Computed values

r²SCAN-D4/SMD//B3LYP-D4 predicts that the aqueous cleavage of the Zr-O bond of Zr(OH)F2-OZr(OH)3 (a cluster model of ZrO2) by HCl (3 further explicit waters, etchant at 1 mol/L, its parts already together, a path on which the metal first binds the new group) (remark: this method missed its lab check; the change with temperature is unreliable; the metal has fewer neighbors than in many solids, so may react far more easily than its film; the metal may hold too few waters; ωB97M-V's barriers on metals are below measured ones; forms with a further bridge, which can be much lower, were left out) has a log10 of the pseudo-first-order Eyring rate constant per bond in s⁻¹ at 80 °C and 1 mol/L preassociated etchant of 5.7.
r²SCAN+rVV10 gives the reaction 1/2 H2(g) → H(surface) on Si0.5Ge0.5(100) p(2×2) buckled-dimer surface with 4.9 H atoms nm⁻² adsorbed on the initially clean surface (surface unit cell of 1.23 nm²) (remark: this method missed its lab check on metals; one random arrangement of the alloy) a mean ΔE_rxn from zero up to this coverage of -0.84 eV and a coverage-averaged reaction energy, 3.3 nm⁻² → this coverage of -0.86 eV.
hybrid DFT (HSE06) gives an Al vacancy near the interface of pseudomorphic Al0.25Ga0.75N on GaN(0001) (1.0 Å into the Al0.25Ga0.75N from interface 2, the N face, (000-1), of GaN against Al0.25Ga0.75N, at a site bonded to 4 N) (remark: one site in one model; this method missed its lab check) a vertical CTL from q = -2 to q = -3 with respect to the GaN VBM of 2.87 eV, a reorganization energy in the final charge state, q = -2 → -3 of 0.70 eV, a vertical CTL from q = -3 to q = -2 with respect to the GaN VBM of 1.61 eV, a reorganization energy in the final charge state, q = -3 → -2 of 0.56 eV and a mass-weighted atomic displacement on charge capture or emission, ΔQ (-2/-3) of 1.8 amu^½ Å.
DFT (r2SCAN) gives N on O's site in amorphous InGaZnO4 (cooled at 270 K/ps) (at an O site originally bonded to Ga at 1.87 Å, Ga at 1.92 Å, In at 2.18 Å, Zn at 2.22 Å) (remark: a learned potential made the glass; not checked against measurements, and a related check on crystals missed; one site in one model; may include the glass's own relaxation; includes a lasting rearrangement of the glass) a trap level E_t − E_v (1+/1−) of 0.60 eV.